Task: estimate the r2SCAN result for MgBi2O4 (space group C2/m).
Answer: calculated minimum direct band gap 3.040 eV

Q: What does HSE06 give for GdFeO3-type BiMnO₃ (100) (11.2 Å film)?
A: The CBM depth below vacuum is 4.33 eV.

Q: What does N12 give for a Zn dopant on a Rh site (Zn(Rh)) in intermetallic ZrRhPdNi (space group Pmmm) (1 in 8) (remark: doubtful)?
A: The total spin moment per cell is 0.001 μB.

Task: estimate the WC result for intermetallic Mn₂NiAl₃ (110) (space group P4/mmm) (7.8 Å film).
Answer: E_vac − EF 4.42 eV

Task: estimate the r2SCAN result for intermetallic MgHfZrZn (110) (space group P4mm) (4.4 Å film).
Answer: E_vac − EF 3.65 eV

Task: estimate the rMS-RPBEl result for Hf₂NbCN₂ (space group I4mm).
Answer: density of states within about 0.2 eV of the Fermi energy 0.292 states/eV per atom

Q: What does rev-vdW-DF2 give for intermetallic MnIr₄ (space group I4/m) (remark: not the ground state)?
A: The net spin moment is 0.54 μ_B/atom.

Task: estimate the r2SCAN result for the (110) surface of YAgCu (space group I4mm) (5.0 Å film).
Answer: surface energy 0.99 J/m^2

Task: estimate the PBEsol result for Zn₃SiGe₂C₃S₃ (space group P31m).
Answer: bulk elastic modulus 124 GPa

Task: estimate the r2SCAN result for a neutral Zn vacancy in Zr2AuZn (space group I4/mmm) (32-atom cell).
Answer: density of states within about 0.4 eV of the Fermi energy 0.933 states/eV per atom

Q: What does PBEsol give for the (010) face of VRuO₃ (vanadium ruthenium oxide) (space group P1̄) (12.7 Å film)?
A: The net spin moment is 0.09 μ_B/atom.

Task: estimate the PBEsol result for intermetallic Co₂Pt₄CuAl (010) (space group Cm) (5.4 Å film).
Answer: net spin moment 0.51 μ_B/atom

Task: estimate the EAM (force field) result for intermetallic Ta₇Mo (space group R3̄m).
Answer: cell volume per atom 17.7 Å³/atom

Task: estimate the HSE06+D3(BJ) result for a 2D form of AgC₄N₃ (space group Ima2) (1 layer).
Answer: ionisation energy 6.50 eV

Task: estimate the r2SCAN result for Nb substituting for Sn in CoSn2 (space group I4/mcm) (6.25% Nb).
Answer: density of states within about 0.4 eV of the Fermi energy 0.528 states/eV per atom

Q: What does HSE06 give for a Bi dopant on a P site (Bi(P)) in Cs₂Ca₂PAs (space group P4mm) (25% Bi)?
A: The calculated widest DOS gap near the Fermi level EF is 2.065 eV and the calculated ε(lowest unoccupied) − ε(highest occupied) is 2.065 eV.